Compound  Symmetry  Case  Theory  Remark  Result
a free-standing (-111) film of 6 cation layers cut from monoclinic (P21/c) HfO2  -  with 2 H2O taken up on each face, doped with 2 Al for Hf and 1 O vacancy per 44 Å² cell, dopants in the outermost cation layer  r²SCAN on r²SCAN+rVV10 geometries  the same calculation in r2SCAN+rVV10 missed its lab check; includes a lasting rearrangement of the host  segregation energy E_seg relative to the slab centre (negative = favourable) -1.113 eV per Al
amorphous indium-gallium oxide (2:1 In:Ga)  -  O atom (bonded to 3 In; 2.75 Å from the defect) at an O vacancy (charge +2; the missing O was bonded to 4 In; nearest metals In at 2.2 Å, In at 2.3 Å, In at 2.3 Å, In at 2.5 Å and In at 3.6 Å)  LAK on r²SCAN geometries  such values missed their lab check; a learned potential made the glass  ¹⁷O NMR quadrupolar coupling parameter C_Q 3.97 MHz
OH-terminated α-cristobalite SiO2(101) with 4.9 single Si-OH groups per nm²  -  band of the Si-O stretch of OH bonded to Si (mixed with the bend of OH bonded to Si; motion of the slab's own bonds; the lower in wavenumber of 2 such; 2 modes per cell) at the reacting site before the step O-SiMe3* + ZrCp(NMe2)3 → O-Zr(C5H5)(NMe2)2* + SiMe3(NMe2) (earlier: SiMe3(NMe2) binds at O-H and loses NMe2 as HNMe2), lateral cell size 1.6 nm²  PBEsol  -  bond length averaged over the stretching bonds 1.643 angstrom
Mg-substituted GaSb (F-43m, Ga-site dopant fraction 6.25%, dopant concentration 1.1×10²¹ cm⁻³)  -  ordered neutral dopants, r2SCAN+rVV10 lattice parameters of the pristine host, spin-orbit coupling neglected  LAK on r²SCAN geometries  not checked against measurements  doping-induced valence band edge shift (aligned at the host cores) 0.095 eV; Bloch character retained by the valence band edge 97 %; Mg share of the VB edge 0.6 %; shift of the conduction band minimum on doping, referenced to the host atomic cores 0.148 eV; retained spectral weight at the conduction band minimum (CBM) 85 %; Mg character at the bottom of the conduction band 0.2 %
otherwise H-terminated Ge(110)  -  reaction CH3* + H* → CH4(g) (recombinative desorption) at two top atoms that face each other across a trough (Ge-CH3 and Sn-H), 1.36 nm² slab cell  transition-state theory on r²SCAN+rVV10  this method missed its lab check on barriers  log10 kIS→TS (k in s⁻¹, IS = start of the path) at 300 °C -5.1; log10 kIS→TS (k in s⁻¹, IS = start of the path) at 400 °C -2.5; log10 kIS→TS (k in s⁻¹, IS = start of the path) at 500 °C -0.5
freestanding (110)-oriented rutile GeO2 (P42/mnm) film 6 cation layers thick  -  2×1 cell with bare faces: 2 Sc substituted for Ge, 1 V_O, 36 Å² cell, dopant layer = 2nd cation layer from the surface  PBEsol on r²SCAN+rVV10 geometries  not checked against measurements  solution energy (taking up bixbyite Sc2O3 and giving off rutile GeO2) 1.225 eV per Sc; Δ(E_vac,near − E_vac,far) on doping (faces near to and far from the dopants) -1.98 eV
loss of one N atom from adsorbed CH2CH(CH2)N to the surface, forming CH2CHCH2* and N*, on Al-terminated NiAl(100)  -  -  optB88-vdW//rev-vdW-DF2  not checked against measurements  ΔE_rxn (species adsorbed separately) -0.32 eV
cubic BN (F-43m) with Si on 3.12% of the N sites (2.7×10²¹ cm⁻³)  -  periodic array of neutral dopants, at the undoped r2SCAN lattice, site symmetry 3m, no spin-orbit coupling  r2SCAN  not checked against measurements; another form is close in energy, and other methods may prefer it  calculated lowest maj.-spin in-gap IB mean energy, E − E_VBM 1.42 eV; calculated E_min(IB, majority spin) − E_VBM for the lowest in-gap impurity band 1.15 eV; calculated lowest majority-spin in-gap IB top above the VBM 1.79 eV; occupation of the lowest majority-spin impurity-derived band between the VBM and CBM 100 %; localization on Si of the lowest majority-spin impurity band in the gap 24 %; silicon-neighbour weight of the lowest majority-spin impurity band in the gap 31 %
orthorhombic Hf0.5Zr0.5O2(100) slab supported on non-crystalline SiO2  -  added Cl atom (bonded to 1 Hf at 2.50 Å and 1 Zr at 2.50 Å with an angle of 104°; 0.1 Å into the amorphous SiO2 from the interface) at an O vacancy with added Cl (charge +1; 0.1 Å into the amorphous SiO2 from the interface) in a stack  PBEsol ΔSCF on HSE06 geometries  atoms' shifts narrowly missed their lab check; one small model of the interface; the alloy is an ordered stand-in  core-level Cl 2p3/2 binding energy (from the valence band maximum of orthorhombic Hf0.5Zr0.5O2, calibrated to one measured line) 196.93 eV
V_Te–C_Te vacancy–substitution complex, coplanar, in isolated monolayer 2H-MoTe2  -  -  HSE06  may be a broken-symmetry spin state; such sites, shapes and spins missed their lab check  overall spin moment when the charge is -1 1 Bohr magnetons; overall spin moment when the charge is -2 0.0 Bohr magnetons
dissociation of adsorbed SiH2Cl2 into adsorbed SiHCl2 and adsorbed H on Si-terminated MnP-type RhSi(011) (axes b < a < c) precovered with 12.6 Si atoms/nm²  -  simulation cell of 1.58 nm² in the surface plane  harmonic transition-state theory on RPBE//rev-vdW-DF2  the search may have missed a lower arrangement of the layer; the reactant is unbound in this method, so this means little  log10(kf/s⁻¹) at 200 °C 5.5; log10(kf/s⁻¹) at 300 °C 6.5; log10(kf/s⁻¹) at 400 °C 7.2
2H-WS2 (P63/mmc) with Te on 6.25% of the S sites (2.3×10²¹ cm⁻³)  -  bulk layered crystal, periodic array of neutral dopants, at the undoped r2SCAN+rVV10 lattice, no spin-orbit coupling  HSE06 on r²SCAN+rVV10 geometries  not checked against measurements; other states lie between the host-like edges  calculated minimum filled-to-empty band gap E_gap of the doped material across the Brillouin-zone sampling points 1.378 eV
β-Ga2O3  C2/m  Be on Ga's site next to S on O's site, charge 0, spin 1/2, on the Ga site with 4 O at a mean 1.84 Å and the O site with 3 Ga at a mean 1.91 Å, about Cs symmetry, nucleus: S with 1 Be at 2.17 Å and 2 Ga at 2.32 Å, part of the defect and with the most spin  r²SCAN on HSE06 geometries  this charge is never the stable one; the isotropic part lacks core polarization  isotropic component of the sulfur-33 hyperfine interaction 48.8 MHz; dipolar part T of the ³³S hyperfine tensor (A∥ = A_iso + 2T) 69.4 MHz
gas-phase dissociative ionization e⁻ + TiCl2(NMe2)2 → TiCl2(NMe2) + NMe2⁺ (rearranged) + 2 e⁻  -  -  r²SCAN-D4//ωB97X-D3(BJ)  not checked against measurements  thermodynamic threshold energy at 0 K 9.19 eV
oxygen vacancy (V_O) close to the interface of ZnO(11-20) with amorphous Al2O3  -  2.3 Å into the ZnO from interface 1, total charge 0, reaction: the O vacancy + H2 → 2 H on its cations  HSE06  one path at one site in one model; not checked against measurements  relative energy of the initial state (zero: separated neutral site and H2 gas molecule) 1.84 eV; energy change from the isolated neutral site and gaseous H2 to the final state 0.65 eV
gaseous InCl2(iPr-amd)  -  name: dichloro(N,N'-diisopropylacetamidinato)indium  binary-encounter-Bethe (BEB) theory on Hartree-Fock orbitals with an ωB97M-V threshold  not checked against measurements  total electron-impact ionization cross section at 10 eV 0.289 Å²; total electron-impact ionization cross section at 12 eV 0.762 Å²; total electron-impact ionization cross section at 15 eV 3.44 Å²; total electron-impact ionization cross section at 20 eV 10.4 Å²; total electron-impact ionization cross section at 30 eV 20.8 Å²; total electron-impact ionization cross section at 50 eV 30.1 Å²
Ir(EtCp)(cod) adsorbed on Ir(111) precovered with 3.7 CO per nm²  -  1.61 nm² cell, cod: 1,5-cyclooctadiene  RPBE//rev-vdW-DF2  the same calculation in rev-vdW-DF2 missed its lab check on clean surfaces; it binds differently on the clean surface  E_ads − E_ads(clean surface), positive if weaker 0.64 eV
ZnSnO3 with an amorphous structure  -  one Ne atom, at one cell's bottleneck, in a ring of 2 Sn, 4 Zn and 6 O atoms, centred 1.44 Å from the nearest atom of the undisturbed glass, closest contact Ne to O 2.18 Å, at the transition state  r²SCAN+rVV10  a learned potential made the glass; bonds of the glass change  maximum guest harmonic frequency in the frozen-host approximation 440 1/cm; 2nd highest harmonic normal-mode frequency of the gas species with the glass network fixed 170 1/cm
Al2MgO4  Fd-3m  spinel, [111] tension, all other stress components relaxed  r2SCAN  -  lateral strain ε_lat parallel to [1-10] at 1% axial extension -0.2 %; lateral strain ε_lat parallel to [1-10] at 2.5% axial extension -0.5 %; lateral strain ε_lat parallel to [1-10] at 5% axial extension -0.8 %; lateral strain ε_lat parallel to [1-10] at 7.5% axial extension -1.2 %; lateral strain ε_lat parallel to [1-10] at 10% axial extension -1.4 %; lateral strain ε_lat parallel to [1-10] at 12.5% axial extension -1.6 %
wurtzite-phase Al0.75Sc0.25N in which 2.08% vacancies on the cation sublattice are compensated by 2.08% vacancies on the nitrogen sublattice  -  zero pressure, single Al35Sc12N47 SQS realization, uniform (no nucleation or domain walls) switching through the layered hexagonal structure  r2SCAN  -  spontaneous polarization Ps (half the switched charge along c) 103.8 μC cm⁻²
amorphous indium-gallium oxide (1:1 In:Ga)  -  In atom (bonded to 6 O; 3.88 Å from the defect) at an O vacancy (charge 0; the missing O was bonded to 1 In and 2 Ga; nearest metals In at 1.5 Å, Ga at 1.8 Å, Ga at 2.5 Å, Ga at 3.0 Å and Ga at 3.6 Å)  r2SCAN  not checked against measurements; a learned potential made the glass; with the core hole its sign may differ  initial-state indium 1s core-electron binding energy minus its mean value in the film without defects 0.25 eV; initial-state In 1s core-level binding energy shift relative to the same atom in the defect-free structure 0.27 eV
θ-Al2O3  C2/m  Hf on Al's site next to N on O's site, charge -1, spin 1/2, on the Al site with 6 O at a mean 1.93 Å and the O site with 4 Al at a mean 1.93 Å, about Cs symmetry, nucleus: Al with 4 O at 1.75 to 1.80 Å, 2.98 Å from the atom with the most spin, mean of 2 alike  DD-PBE0 on HSE06 geometries  the isotropic part lacks core polarization  ²⁷Al isotropic hyperfine coupling constant 29.4 MHz; b(²⁷Al) = (A∥ − A_iso)/2 7.77 MHz
reaction SiCl* → Cl* + Si* on Ru/Si-terminated CsCl-type RuSi(110) precovered with 6.2 P per nm²  -  simulation cell of 0.97 nm² in the surface plane  RPBE//rev-vdW-DF2  the barrier may be too high, as the path starts above the reactants' lowest state; the surface itself rearranges  barrier height from the adsorbed reactant to the transition state 0.82 eV; ΔΔE_TS (covered − clean, each vs. gas phase) 0.44 eV
MoBr3 adsorbed on the Si-terminated (10-11) surface of hexagonal MoSi2  -  -  optB88-vdW//rev-vdW-DF2  the same calculation in rev-vdW-DF2 missed its lab check; the surface itself rearranges; some starts fell apart, so it may be short-lived  adsorbate binding energy (negative = attractive) -3.99 eV; formation energy referenced to solid Mo and gas-phase HBr and H2 -3.42 eV
TiSi2O6 with an amorphous structure  -  reaction Si-O + H2O → Si-OH + H-O of one molecule with one Si-O bond, at one Si–O–Ti linkage of 140° chosen for a low-energy product, scissile bond 1.64 Å, 4 O around the attacked Si, 1 Si and 1 Ti around the leaving O  PBE0-D3(BJ) on r²SCAN+rVV10 geometries  a learned potential made the glass  calculated HOMO–LUMO gap at Γ of the initial molecule-free cell 5.93 eV; calculated band gap Eg of the simulation cell (Γ point, pre-reactive complex) 5.45 eV; calculated gamma-point energy gap of the simulation cell at the TS geometry 5.97 eV; calculated Γ-point band gap of the product supercell 6.28 eV
amorphous oxide with a metal composition of In:Ga:Zn = 3:2:1  -  O atom (bonded to 3 In; 3.20 Å from the defect) at an O vacancy (charge 0; the missing O was bonded to 2 In and 2 Ga; nearest metals Ga at 1.7 Å, Ga at 1.8 Å, In at 2.0 Å, In at 2.4 Å and In at 3.5 Å)  r2SCAN  such values missed their lab check; a learned potential made the glass; includes a lasting rearrangement of the glass  ¹⁷O NMR quadrupolar coupling parameter C_Q 6.13 MHz; EFG asymmetry parameter η 0.20
pre-reaction complex of the gas-phase oxidative addition Ru(CH2CHCH2)2 + SiH2Cl2 → Ru(CH2CHCH2)2(SiH2Cl)Cl  -  spin singlet  r²SCAN-D4//ωB97X-D3(BJ)  not checked against measurements  ΔH(298 K) relative to separated reactants -170.5 kJ/mol
amorphous indium-gallium oxide (1:5 In:Ga)  -  O atom (bonded to 1 In and 2 Ga; 3.59 Å from the defect) at interstitial H (charge -1; as a hydroxyl; nearest metals Ga at 2.3 Å, Ga at 2.8 Å, Ga at 2.8 Å, Ga at 2.8 Å and Ga at 3.2 Å)  LAK on r²SCAN geometries  such values missed their lab check; a learned potential made the glass; the structure isn't a minimum in HSE06; metals trap two of the electrons, and in HSE06 such forms are almost never as stable as charge +1  ¹⁷O NMR quadrupolar coupling parameter C_Q 5.06 MHz
Ru2Al3  I4/mmm  randomly placed Cl atoms on Al sites, 6.0 per 100 lattice sites, or 10% of the Al sites  PBEsol  -  closest Cl···Cl contact 2.76 angstrom; smallest separation between any chlorine atom and its nearest ruthenium neighbour 2.27 angstrom; smallest separation between any chlorine atom and its nearest aluminum neighbour 2.55 angstrom; closest Ru···Ru contact 2.86 angstrom; smallest separation between any ruthenium atom and its nearest aluminum neighbour 2.44 angstrom; closest Al···Al contact 2.61 angstrom
bare Ru(0001) surface  -  gain peak (mostly the umbrella of CH3 bonded to C) in the infrared difference spectrum (after less before, reacting groups only, field normal to the surface, 20 cm-1 line width) of the step ZnEt2 → ZnEt* + Et*, lateral cell size 1.0 nm²  r²SCAN+rVV10  not checked against measurements; the product may have lower forms  IR intensity gained per cell (single-line equivalent at equal height) 3.9 km/mol
single O adatom on a bare wurtzite ZnO (10-10) slab  -  -  transition-state theory on PBEsol with r²SCAN+rVV10's prefactor  the same calculation in r2SCAN+rVV10 missed its lab check on barriers; the search for paths was incomplete; a saddle lies slightly off the traced path; assumes that the spin changes freely along the path  per-path rate constant for hopping in the direction with the second-lowest barrier at 25 °C 0.42 s⁻¹; per-path rate constant for hopping in the direction with the second-lowest barrier at 100 °C 270 s⁻¹; per-path rate constant for hopping in the direction with the second-lowest barrier at 250 °C 450000 s⁻¹; per-path rate constant for hopping in the direction with the second-lowest barrier at 400 °C 2.8e+07 s⁻¹
Mg at the coincidence interface of Rh(111) with bcc Ta(110)  -  one solute atom per 0.75 nm², matched at 6:5 surface cells, rotated by 19.5°, Ta strained by -0.4% and -2.4%  PBEsol  not checked against measurements; an idealized interface, with no sites tried inside the Ta  solute binding energy at the most stable site relative to a substitutional site in bulk Rh, negative if bound -0.17 eV